DFT results

Formula  Space group  Theory  Remark  Energy of mixing from NaBa3BiO6 and NaBa3SbO6 in the R-3c structure [meV/atom]
BiBa6Na2SbO12  No. 148  HSE06+D3(BJ)  doubtful: it includes the strain energy of another functional's geometry  0.859